Computed values

At the RPBE level, Li9Sn4 (P63/mmc) shows a computed band gap of 0.00 eV.